First-principles data

Task: estimate the PBEsol result for CdBe<sub>4</sub>S<sub>2</sub>Se<sub>3</sub> in I-4m2, tetragonal.
Answer: bulk modulus K 79 GPa

Q: What does LDA give for CoNi7 in Fm-3m (-1.5% biaxial strain in the (001) plane, other dimensions held)?
A: The magnetic moment per atom is 0.73 μB per atom.